Calculated properties

Mo4S5Te3 [Pm, #6], neutral antisite Mo on the Te sublattice (site 1 of 3), 24-atom supercell; r2SCAN+D3(BJ); mean outward NN displacement Δr around the defect: -0.079 Å; maximum atomic displacement in the host lattice: 0.116 Å
calcium indium silicide (Ca5InSi2) [Fmmm, #69], neutral In vacancy defect, 32-atom supercell; r²SCAN; mean outward NN displacement Δr around the defect: 0.062 Å; maximum atomic displacement in the host lattice: 0.119 Å
intermetallic PtPd2Al [Fmmm, #69], neutral antisite Pt on the Al sublattice, 32-atom supercell; r²SCAN; mean outward NN displacement Δr around the defect: 0.041 Å; maximum atomic displacement in the host lattice: 0.115 Å
hafnium zirconium nitride (Hf3Zr2N5) [Cm, #8], neutral Hf vacancy defect (site 2 of 3), 30-atom supercell; GGA-PBEsol; mean outward NN displacement Δr around the defect: 0.253 Å; maximum atomic displacement in the host lattice: 0.275 Å
intermetallic SrCa2Al [P4/mmm, #123], neutral Al vacancy defect, 32-atom supercell; r²SCAN; mean outward NN displacement Δr around the defect: 0.011 Å; maximum atomic displacement in the host lattice: 0.054 Å
Ti13Si3 [Pmm2], neutral Si vacancy (site 1 of 3), 32-atom cell; r²SCAN; mean outward NN displacement Δr around the defect: 0.032 Å; maximum atomic displacement in the host lattice: 0.106 Å
Ga4PAsSb2 [R3m], neutral As-on-Ga antisite (next to 3 P and 1 Sb), 32-atom cell; r²SCAN; mean outward NN displacement Δr around the defect: 0.092 Å; maximum atomic displacement in the host lattice: 0.143 Å
Mg3Pb5S7Se [Cm, #8], neutral antisite Se on the Pb sublattice (site 2 of 5), 48-atom supercell; r²SCAN; mean outward NN displacement Δr around the defect: 0.005 Å; maximum atomic displacement in the host lattice: 0.410 Å
potassium thallium chloride (K2TlCl3) [Immm, #71], neutral antisite K on the Tl sublattice, 30-atom supercell; HSE; mean outward NN displacement Δr around the defect: -0.050 Å; maximum atomic displacement in the host lattice: 0.056 Å
molybdenum ruthenium nickel silicide (Mo2RuNiSi2) [R3m, #160], neutral Ru vacancy defect, 24-atom supercell; r²SCAN; mean outward NN displacement Δr around the defect: -0.259 Å; maximum atomic displacement in the host lattice: 1.124 Å
Zn6S3Se2Te [P3m1, #156], neutral S vacancy defect (site 3 of 3), 36-atom supercell; r²SCAN; mean outward NN displacement Δr around the defect: -0.189 Å; maximum atomic displacement in the host lattice: 0.661 Å
magnesium zinc tin oxide (Mg3ZnSn2O8) [Imm2, #44], neutral O vacancy defect (next to 3 Mg and 1 Sn), 28-atom supercell; HSE; mean outward NN displacement Δr around the defect: 0.054 Å; maximum atomic displacement in the host lattice: 0.269 Å